When an M-phase (P21/c) HfO2 (-101) film with 6 layers of metal ions and vacuum on both sides (no adsorbates) is calculated with r²SCAN+rVV10 (remark: not checked against measurements; the k-mesh can miss a band edge), the average ionization potential of the two surfaces is 6.79 eV, the electron affinity E_vac − EC (avg. of both sides) is 2.00 eV and the calculated electronic band gap (counting any surface states) is 4.79 eV.

We ran r²SCAN+rVV10 on a slab model of the orthorhombic Pca21 ZrO2 (001) surface (free-standing, 6 cation layers) (polar c axis, 1×2 supercell, 3 OH⁻ adsorbed on the positive surface and as many H⁺ on the negative surface per 53 Å² cell) (remark: not checked against measurements; sensitive to the arrangement of H; the k-mesh can miss a band edge) and found that its ionisation energy of the positively polarised face is 6.98 eV, its VBM depth below the vacuum level of the negative polar face is 6.46 eV, its electron affinity (EA) on the face with positive polarisation charge is 2.87 eV, its EA of the negatively polarized surface is 2.36 eV and its calculated electronic band gap (counting any surface states) is 4.11 eV.

We ran HSE06 on r²SCAN+rVV10 geometries on an M-phase (P21/c) Hf0.5Zr0.5O2 (001) film with 6 layers of metal ions and vacuum on both sides (Hf and Zr ordered in alternating planes, 1 × (O → 2 F) per face per 27 Å² surface cell) (remark: this method missed its lab check; the k-mesh can miss a band edge) and found that its depth of the bulk valence band maximum below the higher of the two surface vacuum levels is 8.47 eV and its ionization energy from the bulk VBM at the surface with the lower vacuum level is 8.39 eV.